the gas-phase dissociative ionization e⁻ + V(vinyl)Cl3 → V(vinyl)Cl2⁺ + Cl + 2 e⁻
functional: CCSD(T)//ωB97X-D3(BJ)
remark: not checked against measurements; some of this molecule's thresholds have a large triples correction; a ground state's spin is unsure
thermodynamic threshold (T = 0 K): 11.47 eV

Mg₂Ni₃P [R3̄m, rhombohedral]
functional: RPBE
remark: not checked against measurements
specific Sharvin conductance, (0001) plane: 0.970 ×10¹⁵ S/m²
specific Sharvin conductance, (101̄0) plane: 0.539 ×10¹⁵ S/m²
specific Sharvin conductance, (112̄0) plane: 0.532 ×10¹⁵ S/m²
specific Sharvin conductance, (101̄1) plane: 0.586 ×10¹⁵ S/m²
orientation-averaged ballistic conductance per unit area: 0.705 ×10¹⁵ S/m²

In-Ga-Zn oxide (amorphous, 2:2:1 metal atomic ratio), O atom (of a hydroxyl; neighbours Zn at 2.04 Å (which has 5 O), In at 2.23 Å (6 O), In at 2.38 Å (7 O); H at 0.970 Å; 0.97 Å from the defect) at interstitial H (charge +1; as a hydroxyl; nearest metals In at 2.5 Å, In at 2.7 Å, In at 2.7 Å, In at 2.7 Å and Zn at 2.7 Å)
functional: r²SCAN
remark: such values missed their lab check; a learned potential made the glass; includes a lasting rearrangement of the glass
C_Q(¹⁷O): -6.86 MHz
quadrupolar asymmetry parameter η_Q: 0.25

amorphous gallium zinc oxide with an atomic Ga:Zn ratio of 2:1, O atom (bonded to 2 Ga and 2 Zn; 2.68 Å from the defect) at interstitial H (charge -1; as a hydroxyl; nearest metals Zn at 2.4 Å, Zn at 2.5 Å, Zn at 2.6 Å, Zn at 2.8 Å and Ga at 2.8 Å)
functional: r²SCAN
remark: not checked against measurements; a learned potential made the glass; metals trap two of the electrons, and in HSE06 such forms are almost never as stable as charge +1; includes a lasting rearrangement of the glass; without the cell's charged background, about 0.2 eV higher per unit of positive charge; with the core hole its sign may differ
initial-state contribution to the O 1s binding energy shift from the average over O atoms in the defect-free film: 0.19 eV
initial-state ΔBE(O 1s) vs. the same atom without the defect: 0.12 eV

a regular Ge-Ge bond near the interface of GeO2 on Ge(001), 1.1 Å into the Ge from interface 1, total charge +1, reaction: Ge-H-Ge → Ge-Ge + H on a nearby anion
functional: r²SCAN
remark: one path at one site in one model; more than one step, with one saddle converged; the products have a lower arrangement; not checked against measurements
E_a,rev: 1.36 eV

Al₅W [P6₃22, hexagonal], no deviation from stoichiometry
functional: r2SCAN + transition-state theory with r2SCAN vibrations
remark: this method missed its lab check on diffusion in compounds; a lower path may exist
Arrhenius activation energy of the c-axis mass-transport diffusion coefficient of Al (not the tracer coefficient) at 300 °C: 2.33 eV
base-10 logarithm of the net-transport diffusion coefficient of aluminum along [001], as distinct from its tracer value, in cm²/s at 100 °C: -32.5
base-10 logarithm of the net-transport diffusion coefficient of aluminum along [001], as distinct from its tracer value, in cm²/s at 300 °C: -21.6
base-10 logarithm of the net-transport diffusion coefficient of aluminum along [001], as distinct from its tracer value, in cm²/s at 400 °C: -18.5
D_0 of Al for net transport (not tracer), ∥ c: 0.08 cm²/s
ΔV* for Al diffusion ∥ c (net transport, not tracer): 0.88 atomic volumes

Ir(111), with a quarter layer of O in fcc hollows (2×2), reaction Pt(MeCp)Me3 → C9H15Pt* + H* (dissociative adsorption), 1.02 nm² cell
functional: r2SCAN+rVV10
ΔZPE‡ (transition state minus adsorbed state): -0.15 eV
ZPE contribution to the saddle-point energy relative to the separated reactants: -0.15 eV
ΔZPE_ads before reaction: 0.00 eV
difference in zero-point energy between the product and the separated reactants (product minus reactants): -0.12 eV

clean W(110) surface, dicarbonyl(methylcyclopentadienyl)(nitrosyl)molybdenum adsorbed on a full inhibitor layer of bis(dimethylamino)dimethylsilane (bound by SiMe2(NMe2)2 → SiC4H12N* + C2H6N*; 1.3 per nm²), less one molecule per cell,, surface cell area 1.48 nm², p = 10 Pa
functional: transition-state theory on r2SCAN+rVV10
remark: not checked against measurements; with estimated vibrations
common logarithm of the fraction of sites occupied by the intact molecule at equilibrium at 250 °C, disregarding reactions: 0.0

α-cristobalite SiO₂(101) with 4.9 ≡Si-OH per nm² (one OH per surface Si bearing it), etch step (*CH2)2(*O)SiF + HF(g) + H2O(g) → (*CH2)(*O)SiF2 + *CH3 + H2O(g) (HF breaking the Si-C back bond, with H2O as the proton's relay; CH2 in place of two of the site's O neighbours), 1.63 nm² supercell
functional: ωB97M-V//r2SCAN+rVV10 with a CCSD(T) cluster correction
remark: r2SCAN+rVV10 missed its lab check on barriers
activation energy from the adsorbed state: 2.42 eV
transition state energy with respect to the separated reactants: 1.23 eV
activation energy of the reverse reaction, measured from the adsorbed products: 2.70 eV

pair of neutral Tc and In atoms in vacuum, b = 0 trajectory on the lowest electronic state found, as a function of relative translational energy
functional: scalar-relativistic ωB97M-V
remark: not checked against measurements
minimum approach distance at an energy of 1000 eV: 0.701 angstrom
minimum approach distance at an energy of 3000 eV: 0.502 angstrom

gas-phase formation of Nb(NH₂NH)Br₄ and HBr from NbBr₅ and N₂H₄ by protonolysis
functional: transition-state theory with Eckart tunneling on PW6B95-D3(BJ)//ωB97X-D3(BJ)
remark: the same calculation in ωB97M-V missed its lab check on rates; overstated, as the saddle lies below the reactants
log10 of the high-pressure-limit rate constant (cm³ molecule⁻¹ s⁻¹) at 100 °C: -11.4
log10 of the high-pressure-limit rate constant (cm³ molecule⁻¹ s⁻¹) at 200 °C: -12.3
log10 of the high-pressure-limit rate constant (cm³ molecule⁻¹ s⁻¹) at 300 °C: -12.9
log10 of the high-pressure-limit rate constant (cm³ molecule⁻¹ s⁻¹) at 400 °C: -13.3

gaseous V(O)Me3, name: trimethyloxovanadium
functional: ωB97M-V//ωB97X-D3(BJ)
E(cation//rearranged cation) − E(cation//neutral): -3.09 eV
ΔE_relax (anion, neutral geometry → anion geometry): -0.51 eV

c-BN, B-site As (AsB)
functional: G0W0@r2SCAN + r2SCAN relaxation energies
remark: the host's gap may be too narrow; not converged with the cell's size; not checked against measurements
(+1/0) defect level above the top of the valence band: 4.80 eV

an isolated pair of neutral V and Fe atoms, lowest electronic state found, spin-unrestricted
functional: scalar-relativistic r2SCAN
net number of unpaired spins at a separation of 0.5 Å: 1
net number of unpaired spins at a separation of 0.6 Å: 1
net number of unpaired spins at a separation of 0.7 Å: 1
net number of unpaired spins at a separation of 0.8 Å: 1
net number of unpaired spins at a separation of 0.9 Å: 1
net number of unpaired spins at a separation of 1 Å: 1

amorphous WO3 with 4.1 OH per nm² (a model of tungsten's native oxide), bis(dimethylamino)dimethylsilane adsorbed, 1.46 nm² cell
functional: transition-state theory on r2SCAN+rVV10
remark: not checked against measurements; one patch of a glass that a learned potential made
E_a(molecular desorption, 250 °C) in the Arrhenius rate law: 1.10 eV
log10 of the prefactor of molecular desorption in s⁻¹ at 250 °C: 21.2
log10 of the molecular desorption rate constant in s⁻¹ at 150 °C: 8.1
log10 of the molecular desorption rate constant in s⁻¹ at 250 °C: 10.6
log10 of the molecular desorption rate constant in s⁻¹ at 350 °C: 12.3

B-doped 4H-SiC (P6₃mc, 0.781% of Si sites substituted, 3.8×10²⁰ cm⁻³), periodic array of neutral dopants, site beside 4 C (hexagonal), at the undoped r2SCAN lattice, site symmetry 3m
functional: r²SCAN
remark: the same calculation in HSE06 missed its lab check; another form is close in energy, and other methods may prefer it
Δm*_opt/m*_opt due to SOC (undoped host, rigid bands, same p): 1 %